Calculated properties

H diffusion along the Rh(111)/N-terminated TiN(111) coincidence interface, 16:13 lattice match, 13.9° rotation, strains of -0.4% and -0.4% in TiN
functional: PBEsol
remark: the same calculation in r2SCAN missed its lab check; an idealized interface
energy difference between substitutional H and the most stable state of H there: 0.26 eV
energy of the H interstitial relative to the lowest-energy H configuration there: 0.00 eV

H diffusion along the coincidence interface of Rh(111) with Al-terminated α-Al2O3(0001), 3:1 lattice match, 30° rotation, strains of -2.2% and -2.2% in Al2O3
functional: r2SCAN
remark: this method missed its lab check; an idealized interface; the cell's two interfaces act on each other across the thin layer
energy difference between substitutional H and the most stable state of H there: 0.55 eV
energy of the H interstitial relative to the lowest-energy H configuration there: 0.00 eV